Calculated properties

According to r²SCAN+rVV10+SOC, Ba3SrPt3 (R-3, no. 148) has a mean density of states in a window of roughly ±0.4 eV centred on EF of 0.502 states/eV per atom. According to PBEsol, Rh5Sn(010) surface (Cmmm, no. 65) (17.4 Å film) has an E_surf of 2.8 J/m^2. At the r²SCAN-L level, substitutional gallium in hcp Al (1 in 48) shows a mean density of states in a window of roughly ±0.4 eV centred on EF of 0.432 states/eV per atom. According to r²SCAN+rVV10, a chromium substitutional on indium (site 1 of 2) in epsilon-InSe (6.25% Cr) (remark: doubtful: the moment doesn't fit the electron count, so bands are partly filled on this k-mesh) has a net magnetic moment of the simulation cell (spin only) of 3.221 μ_B and a max. atomic spin moment ms of 3.330 μ_B. According to HSE06, a gold substitutional on lead (site 2 of 2) in Pb2ZrTiO6 (R3m, no. 160) (1 in 8) has an energy of substitution of 4.3 eV. At the PET-OMat-S (machine-learned potential) level, neutral antisite aluminum on the phosphorus sublattice (next to 4 Al) in GaAl5N4P2 (P3m1, no. 156) (36-atom cell, from the pure elements) shows a defect formation enthalpy ΔHf of 2.3 eV. According to OFR2, the neutral boron interstitial in Zr3InC (Pm-3m, no. 221) (40-atom cell, from the pure elements) (remark: doubtful: it includes the strain energy of another functional's geometry) has a defect formation enthalpy ΔHf of 0.1 eV. According to rVV10, a two-dimensional (2D) nanosheet of In2PbF4 (I4/mmm, no. 139) (3 layers) has a cleavage energy of 0.5 J/m^2.